- hafnium sulfide (Hf3S4) in C2/m, (001) facet, 16.9 Å thick: DFT (PBE) near-Fermi-level density of states (DOS, window half-width ≈ 0.2 eV) 0.474 states/eV per atom
- titanium iridium silicide (TiIrSi2), thin (100)-oriented layer, around 8 Å in thickness, indices relative to the ordered structure's axes, outermost Ir exchanged for Ru: DFT (PBEsol) near-Fermi-level density of states (DOS, window half-width ≈ 0.2 eV) 0.593 states/eV per atom
- diamond-cubic Ge in Fd-3m: PBE+D3(BJ) (remark: doubtful) near-Fermi-level density of states (DOS, window half-width ≈ 0.2 eV) 0.018 states/eV per atom
- Mo(110), 13.4 Å thick: DFT (PBEsol) near-Fermi-level density of states (DOS, window half-width ≈ 0.2 eV) 0.829 states/eV per atom
- MnP-type NiGe(010), 5.2 Å thick: vdW-DF-cx near-Fermi-level density of states (DOS, window half-width ≈ 0.2 eV) 0.528 states/eV per atom
- VW3 in Cmmm: r2SCAN+SOC near-Fermi-level density of states (DOS, window half-width ≈ 0.2 eV) 0.446 states/eV per atom, Fermi velocity averaged over the Fermi surface 5.737 10⁵ m/s
- monoclinic CoGe(100), 11.6 Å thick: optB86b-vdW near-Fermi-level density of states (DOS, window half-width ≈ 0.2 eV) 0.751 states/eV per atom
- Zn3SiSe in P3m1, 2D sheet, 1L: DFT-LDA near-Fermi-level density of states (DOS, window half-width ≈ 0.2 eV) 0.219 states/eV per atom